PBE predicts that Pd2GeSi [Pmn21] has an electronic density of states near the Fermi level (within about 0.2 eV) of 0.269 states/eV per atom.

r2SCAN predicts that the (100) surface plane of Nb3V [Pmma] (thickness t = 8.0 Å) has an electronic density of states near the Fermi level (within about 0.2 eV) of 0.999 states/eV per atom.

optB88-vdW predicts that ZrSeTe [P3m1] has an electronic density of states near the Fermi level (within about 0.2 eV) of 0.246 states/eV per atom and a Fermi velocity averaged over the Fermi surface of 4.169 10⁵ m/s.

PBE gives VSiC2 [P3m1] an electronic density of states near the Fermi level (within about 0.2 eV) of 0.406 states/eV per atom.

PW91 predicts that the (110) surface of TiNbGe4 [F222] (8.6 Å film) has an electronic density of states near the Fermi level (within about 0.2 eV) of 0.679 states/eV per atom.

LDA predicts that the (010) surface of CoFe2 [Cmmm] (17.6 Å film) (remark: doubtful) has an electronic density of states near the Fermi level (within about 0.2 eV) of 0.696 states/eV per atom and a spin polarization P close to the Fermi level of -23.98 %.

rVV10 predicts that SnSiTe [P4/nmm] has an electronic density of states near the Fermi level (within about 0.2 eV) of 0.477 states/eV per atom.

PBE predicts that the (100) surface plane of TiTaRu2 [Pmma] (thickness t = 8.9 Å) (remark: doubtful) has an electronic density of states near the Fermi level (within about 0.2 eV) of 0.733 states/eV per atom.

PBE gives the (100) surface plane of orthorhombic Ag3Sn (thickness t = 7.3 Å) an electronic density of states near the Fermi level (within about 0.2 eV) of 0.319 states/eV per atom.

PBEsol predicts that the (111) surface plane of γ′-TiCo3 (thickness t = 4.1 Å) (remark: doubtful) has an electronic density of states near the Fermi level (within about 0.2 eV) of 1.253 states/eV per atom, a spin polarization P close to the Fermi level of -59.92 % and a highest spin magnetic moment among all atomic sites of 1.297 μB.

PBE gives the (10-10) surface plane of Ta2NbC3 [P-3m1] (thickness t = 11.0 Å) an electronic density of states near the Fermi level (within about 0.2 eV) of 0.416 states/eV per atom.

LDA gives the (110) surface plane of B2 LiHg (thickness t = 6.9 Å) an electronic density of states near the Fermi level (within about 0.2 eV) of 0.334 states/eV per atom.